DFT results

| formula | symmetry | system | functional | calculated band gap [eV] |
|---|---|---|---|---|
| CTe2 | Pbcn | at 1 GPa | TASK | 1.0 |
| Pd2TeSeS2 | P1, #1 | under biaxial strain of -1% in the (001) plane | hybrid DFT (HSE06) | 1.4 |
| MgCu2SiS2TeSe | P1, #1 | - | hybrid DFT (HSE06) | 2.1 |
| Mo6Co | R-3m, #166 | at 1.5 GPa | hybrid DFT (HSE06) | 0.0 |
| Sc2MnNi3 | Cmmm, #65 | -0.8% axial strain in the [001] direction | DFT (r2SCAN) | 0.0 |
| Mg3PtPd8 | R-3m, #166 | - | DFT-PBEsol | 0.0 |
| C14H12Cl6Si2 | P-1, #2 | at 1.5 GPa | DFT (LDA) | 4.0 |
| CrMnSb2O8 | Cmmm, #65 | - | DFT (LDA) | 0.0 |
| BaLi4Sb2 | R-3m | - | PBEsol+D3(BJ) | 0.4 |
| ScIn2AlN4 | I4/mmm | - | hybrid DFT (HSE06) | 2.0 |
| Sr5SSe4 | Immm, #71 | - | N12-SX | 3.2 |
| Ag2CoSiTe4 | I-42m, #121 | under biaxial strain of +2.4% in the (001) plane | hybrid DFT (HSE06) | 0.8 |